Q: What does DFT-PBEsol give for Sn2SiGe3 (space group Cm)?
A: The lowest optical-branch frequency at the BZ center (negative for an imaginary mode) is 58.37 cm⁻¹, the average lattice thermal conductivity at 300 K is 19.63 W m⁻¹ K⁻¹ and the direction-averaged lattice contribution to the thermal conductivity at 300 K with every element isotopically pure is 21.35 W m⁻¹ K⁻¹.

Q: What does PET-OMat-S (machine-learned potential) give for Ca6TiS8 (space group Fm-3m)?
A: The lowest optical-branch frequency at the BZ center (negative for an imaginary mode) is 102.7 cm⁻¹, the average lattice thermal conductivity at 300 K is 4.554 W m⁻¹ K⁻¹ and the direction-averaged lattice contribution to the thermal conductivity at 300 K with every element isotopically pure is 4.595 W m⁻¹ K⁻¹.

Q: What does DFT-r2SCAN give for YInSc2Te2 (space group P4mm)?
A: The lowest optical-branch frequency at the BZ center (negative for an imaginary mode) is 29.55 cm⁻¹.

Q: What does DFT-PBEsol give for SiPtO4 (space group Cmmm)?
A: The lowest optical-branch frequency at the BZ center (negative for an imaginary mode) is 62.94 cm⁻¹.